{"formula": "TaLiO2", "sg": "P63/mmc", "case": "missing tantalum atom", "xc": "r²SCAN with HSE06 band edges", "number of unpaired spins in charge state +1": 0.00, "number of unpaired spins in charge state 0": 1, "number of unpaired spins in charge state -1": 2}
{"formula": "paralstonite barium calcium carbonate", "case": "missing oxygen atom, at (x, y, z) = (0.19, 0.51, 0.64), Wyckoff 6g", "xc": "r²SCAN with HSE06 band edges", "remark": "further charges may be stable", "number of unpaired spins in charge state +2": 0.00, "number of unpaired spins in charge state +1": 1, "number of unpaired spins in charge state 0": 0.00}
{"formula": "Pr5Si2O8(SeO3)3F", "sg": "P-1", "case": "O on F's site", "xc": "r²SCAN with HSE06 band edges", "number of unpaired spins in charge state +1": 0.00, "number of unpaired spins in charge state 0": 1, "number of unpaired spins in charge state -1": 0.00}
{"formula": "Al8SbAs7", "sg": "F-43m", "case": "Al vacancy, site 16e at 0.13 0.13 0.13", "xc": "r²SCAN with HSE06 band edges", "remark": "further charges may be stable", "number of unpaired spins in charge state +3": 0.00, "number of unpaired spins in charge state +1": 0.00, "number of unpaired spins in charge state -2": 1}
{"formula": "PdCa2O4", "sg": "Pbam", "case": "lithium-on-calcium substitution", "xc": "r²SCAN with HSE06 band edges", "remark": "further charges may be stable", "number of unpaired spins in charge state 0": 1, "number of unpaired spins in charge state -1": 0.00}
{"formula": "SnAg2Te2S", "sg": "Cmc21", "case": "nitrogen-on-tellurium substitution", "xc": "r²SCAN+rVV10 with HSE06 band edges", "number of unpaired spins in charge state 0": 1, "number of unpaired spins in charge state -1": 0.00}
{"formula": "Au2O7Se2", "sg": "Pba2", "case": "lithium interstitial", "xc": "r²SCAN+rVV10 with HSE06 band edges", "remark": "further charges may be stable", "number of unpaired spins in charge state +1": 0.00, "number of unpaired spins in charge state 0": 1}
{"formula": "B1 aluminum nitride", "case": "beryllium-on-aluminum substitution", "xc": "r²SCAN with HSE06 band edges", "remark": "further charges may be stable", "number of unpaired spins in charge state 0": 1, "number of unpaired spins in charge state -1": 0.00}
{"formula": "MoRb2O2F4", "sg": "Ama2", "case": "oxygen-on-fluorine antisite, 4b (0.25, 0.02, 0.46)", "xc": "r²SCAN with HSE06 band edges", "remark": "further charges may be stable", "number of unpaired spins in charge state +1": 0.00, "number of unpaired spins in charge state 0": 1, "number of unpaired spins in charge state -1": 0.00}
{"formula": "HfZrO4 (HZO)", "sg": "Cmmm", "case": "interstitial zirconium", "xc": "r²SCAN with HSE06 band edges", "remark": "further charges may be stable", "number of unpaired spins in charge state +4": 0.00, "number of unpaired spins in charge state +3": 1, "number of unpaired spins in charge state +2": 0.00, "number of unpaired spins in charge state 0": 0.00, "number of unpaired spins in charge state -1": 1, "number of unpaired spins in charge state -2": 0.00}
{"formula": "Ti2Ca3O7", "sg": "Cmc21", "case": "interstitial calcium", "xc": "r²SCAN with HSE06 band edges", "remark": "further charges may be stable", "number of unpaired spins in charge state +2": 0.00, "number of unpaired spins in charge state +1": 1}
{"formula": "WV2O8", "sg": "Cm", "case": "hydrogen interstitial", "xc": "r²SCAN with HSE06 band edges", "remark": "further charges may be stable", "number of unpaired spins in charge state +1": 0.00, "number of unpaired spins in charge state 0": 1}